[r²SCAN] F8 Ge1 Na2 Rb1 (space group No. 10): magnetization M = 0.0 μB/atom